MoS2TaTe2 (space group P3m1) | PBE+D3(BJ) | atomic volume 21.1 Å^3/atom